According to r2SCAN, KTiO3 in P4mm has a volume of 14.9 Å³ per atom.
At the RPBE level, a sheet of vanadium disulfide shows a net magnetic moment of 0.33 μB per atom.
At the PBE+D3(BJ) level, InB6As7 in Fmm2 shows a calculated band gap of 0.00 eV.
According to r2SCAN, CdSc2Te4 in I-4 (under uniaxial strain of -1.5% in the [001] direction) has a hole mass (harmonic mean over directions) of 2.447 m_e, an energy relative to the unstrained cell of 0.362 meV/atom and a uniaxial stress, positive in tension of -0.181 GPa.
At the r2SCAN level, a sheet of VOCl (+2% biaxial strain in its plane) shows a mean distance to the nearest neighbour of 2.121 Å, a height between the outermost atoms of 5.125 Å, a shortest distance from V to its first shell of neighbours of 1.988 Å and a longest distance from V to its first shell of neighbours of 2.387 Å.
According to LDA, Zr2NTe in Pmm2 has a formation energy of -1.06 eV per atom.
At the PET-OMat-S+D3(BJ) (machine-learned potential) level, Sb4S4BrI3 in Pm shows a lowest optical phonon at the zone centre (negative if imaginary) of 30.82 cm⁻¹.
At the HSEsol level, In2SiGeO7 in Cm shows a calculated smallest direct gap of 4.215 eV.